Calculations on WMo (Cmmm, #65) with PET-MAD-S 1.6 (machine-learned potential) yield a volume per atom of 16 Å3/atom.